Computed values

With PBEsol, we obtain for the BiAsS3(001) surface [Pnma] (film thickness 19.5 Å) a surface energy per unit area of 0.2 J/m^2. Calculations on the NbNiGe(010) surface [Pnma] (film thickness 5.6 Å) with r2SCAN+rVV10 yield a surface energy per unit area of 2.7 J/m^2. With r2SCAN, we obtain for the (10-10) surface of Sc3ZnGa3Ge2 [P-62m] (17.6 Å film) a surface energy per unit area of 1.0 J/m^2. With r2SCAN, we obtain for the (11-20) surface of YAgAl4Ge2 [R-3m] (6.3 Å film) a D(E) averaged from about 0.2 eV below to about 0.2 eV above EF of 0.234 states/eV per atom.